MACE-MPA-0 (machine-learned potential) gives KSnAs in R3m a lowest optical phonon at the zone centre (negative if imaginary) of 79.18 cm⁻¹.
PBEsol predicts that NaBaScWO6 in F-43m has a lowest optical phonon at the zone centre (negative if imaginary) of -36.78 cm⁻¹, a mean electronic relative permittivity of 5.171, a long-wavelength refractive index (mean over directions) of 2.274 and a birefringence (extraordinary less ordinary index) of 0.000.
HSE03 gives CaNi₂AgZn₂ in P-3m1 a lowest optical phonon at the zone centre (negative if imaginary) of 85.77 cm⁻¹.
r²SCAN gives PbGeTe₄ in I422 a lowest optical phonon at the zone centre (negative if imaginary) of -113.3 cm⁻¹.
r2SCAN+rVV10 gives Sn₄Se₅Te₃ in P3m1 a lowest optical phonon at the zone centre (negative if imaginary) of -69.48 cm⁻¹.
PBEsol predicts that Pd3Cu in Pmm2 has a lowest optical phonon at the zone centre (negative if imaginary) of 81.82 cm⁻¹, an electron-phonon coupling constant λ of 0.344 and an electrons' mean free path at 300 K of 5.844 nm.
HSE12s gives KInSe in Cmcm a lowest optical phonon at the zone centre (negative if imaginary) of -41.32 cm⁻¹.
PBEsol gives ScIn₃GaN₅ in R3m (-2.25% biaxial strain in the (0001) plane) a lowest optical phonon at the zone centre (negative if imaginary) of 46.44 cm⁻¹.
r²SCAN predicts that BaCuAlSi₂ in I-4m2 (-0.8% uniaxial strain along [001]) has a lowest optical phonon at the zone centre (negative if imaginary) of 38.73 cm⁻¹.
PBEsol gives wurtzite-derived Mg₂PN₃ (+2% biaxial strain in the (100) plane, other dimensions held) a lowest optical phonon at the zone centre (negative if imaginary) of 221.5 cm⁻¹, a mean electronic relative permittivity of 4.355 and a long-wavelength refractive index (mean over directions) of 2.087.
PBEsol gives ZnSiPSb in Cc (-1.5% biaxial strain in the (001) plane) a lowest optical phonon at the zone centre (negative if imaginary) of 67.10 cm⁻¹.
HSE06 predicts that L12 Ni₃Fe in Pm-3m (-1.2% biaxial strain in the (001) plane) has a lowest optical phonon at the zone centre (negative if imaginary) of 212.3 cm⁻¹.